Computed values

r²SCAN+rVV10 run on MeSO3H adsorbed on amorphous SiO2 with 4.1 OH per nm², coverage 0.69 per nm², intact (remark: distant slab atoms move, so it may depend on the cell's size; one small patch, and a learned potential made the glass; the surface is metastable, as it has a lower form) finished: shortest H···O hydrogen-bond distance in O-H···O, adsorbate as donor = 1.73 Å, largest adsorption-induced change in S-O bond length = -0.042 Å, largest adsorption-induced change in O-H bond length = 0.031 Å
r²SCAN+rVV10 run on NH3 on OH/H-terminated Ge(100)-(2×1), one of each per dimer, with the OH groups all on one side of the dimer row, 0.78 intact molecules per nm² finished: shortest O-H···N hydrogen bond length, from surface H to acceptor N = 1.73 Å, largest adsorption-induced change in N-H bond length = 0.008 Å
r²SCAN+rVV10 run on H2O2 adsorbate on non-crystalline Al2O3 with an areal density of 7.2 OH groups per nm², 0.90 intact molecules per nm² (remark: one small patch, and a learned potential made the glass; the surface is metastable, as it has a lower form) finished: shortest H···O hydrogen-bond distance in O-H···O, adsorbate as donor = 1.63 Å, largest adsorption-induced change in O-H bond length = 0.042 Å, maximum change in O–O bond length upon adsorption = 0.008 Å
r²SCAN+rVV10 run on EtCOOH adsorbed on β-Si3N4(0001) with 6.0 NH2 and 6.0 NH per nm², 0.67 intact molecules per nm² finished: closest H···N hydrogen-bonding contact, adsorbate O-H as donor = 1.57 Å, largest adsorption-induced change in O-H bond length = 0.079 Å, largest adsorption-induced change in C-O bond length = -0.036 Å
r²SCAN+rVV10 run on HfCp2Cl2 adsorbed on TiN(111), with a full layer of NH in the places of the next N, 1.08 intact molecules per nm² (remark: an idealized termination) finished: shortest N-H···Cl hydrogen bond length, from surface H to acceptor Cl = 2.57 Å, largest adsorption-induced change in Hf-C bond length = 0.042 Å, largest adsorption-induced change in Hf-Cl bond length = 0.023 Å, maximum change in C–C bond length upon adsorption = 0.012 Å
r²SCAN+rVV10 run on BuOH adsorbed on amorphous Si2N2O with 1.7 NH2, 3.4 OH and 3.4 NH per nm², 0.85 intact molecules per nm² (remark: one small patch, and a learned potential made the glass; the surface is metastable, as it has a lower form) finished: shortest hydrogen bond donated by surface O-H groups, H···O distance = 1.72 Å, largest adsorption-induced change in O-H bond length = 0.028 Å, largest adsorption-induced change in C-O bond length = 0.017 Å
r²SCAN+rVV10 run on NH3 adsorbed on AlN(10-10) with one NH2 on each top Al and one H on each top N, 1.08 intact molecules per nm² finished: shortest H···N hydrogen-bond distance in N-H···N, adsorbate as donor = 2.23 Å, largest adsorption-induced change in N-H bond length = 0.008 Å
r²SCAN+rVV10 run on θ-TaN(0001) with a full layer of NH in the next N sites and adsorbed O2, 1.12 intact molecules per nm² (remark: the program warned about an electronic state; an idealized termination) finished: shortest N-H···O hydrogen bond length, from surface H to acceptor O = 2.12 Å, maximum change in O–O bond length upon adsorption = 0.036 Å
r²SCAN+rVV10 run on Sn(NMe2)4 adsorbed on Si(100)-(2×1), with one OH and one H on each dimer, and every OH on the same side of the row, coverage 0.85 per nm², intact (remark: at best metastable, as a reacted form is lower in r2SCAN+rVV10) finished: shortest O-H···N hydrogen bond length, from surface H to acceptor N = 1.61 Å, largest adsorption-induced change in Sn-N bond length = 0.046 Å, largest adsorption-induced change in C-N bond length = 0.019 Å
r²SCAN+rVV10 run on EtSH adsorbed on GaN(0001), with NH2 on three in four of the top Ga atoms and NH3 on the rest, coverage 0.95 per nm², intact (remark: the slab has an unscreened polarization field) finished: closest H···N hydrogen-bonding contact, adsorbate S-H as donor = 2.35 Å
r²SCAN+rVV10 run on SiH3(NiPr2) on the rutile SnO2(110) facet, hydroxylated with 4.7 terminal and 4.7 bridging OH per nm², 0.78 intact molecules per nm² (remark: at best metastable, as a reacted form is lower in r2SCAN+rVV10) finished: shortest O-H···N hydrogen bond length, from surface H to acceptor N = 2.09 Å, largest adsorption-induced change in Si-N bond length = 0.021 Å, largest adsorption-induced change in C-N bond length = 0.015 Å, largest adsorption-induced change in Si-H bond length = -0.011 Å
r²SCAN+rVV10 run on H2O adsorbed at the hydroxylated (001) surface of anatase TiO2, with a terminal OH density of 4.7 nm⁻², 0.78 intact molecules per nm² (remark: the real surface's reconstruction is left out) finished: shortest hydrogen bond donated by surface O-H groups, H···O distance = 1.57 Å, largest adsorption-induced change in O-H bond length = 0.024 Å
r²SCAN+rVV10 run on SiMe3(OEt) adsorbed on 4H-SiC(0001), with one OH on each top Si atom, 1.02 intact molecules per nm² (remark: an idealized termination) finished: shortest hydrogen bond donated by surface O-H groups, H···O distance = 1.88 Å, largest adsorption-induced change in C-O bond length = 0.018 Å, largest adsorption-induced change in Si-O bond length = 0.011 Å